Formula; Case; Functional; Remark; Arrhenius activation energy for desorption of the gaseous product at 250 °C [eV]; log10(k_des/s⁻¹) of the gaseous product at 250 °C
non-crystalline SiO2 with 4.1 surface OH groups per square nanometer; reaction O-H* + InMe3 → O-InMe2* + CH4 (InMe3 = trimethylindium), 1.45 nm² supercell, gas pressure 10 Pa; transition-state theory on optB88-vdW//r2SCAN+rVV10; "not checked against measurements; one patch of a glass that a learned potential made; the slab has a lower form"; 0.10; 12.2
Si(100)-(2×1), with one OH and one H on each dimer, and every OH on the same side of the row; reaction OH* + aniline → NHPh* + H2O, 1.18 nm² cell, gas at 10 Pa; transition-state theory on optB88-vdW//r2SCAN+rVV10; "not checked against measurements; with estimated vibrations"; 0.60; 10.9
non-crystalline Al2O3 with 7.2 surface OH groups per square nanometer; reaction O-H* + GeCl4 → O-GeCl3* + HCl, 1.11 nm² supercell, gas pressure 10 Pa; transition-state theory on optB88-vdW//r2SCAN+rVV10; "not checked against measurements; one patch of a glass that a learned potential made; the slab has a lower form"; 0.37; 10.8
non-crystalline HfO2 with 6.7 surface OH groups per square nanometer; reaction OH* + aniline → NHPh* + H2O, 1.19 nm² supercell, gas pressure 10 Pa; transition-state theory on ωB97M-V//r2SCAN+rVV10; "not checked against measurements; one patch of a glass that a learned potential made"; 0.53; 11.2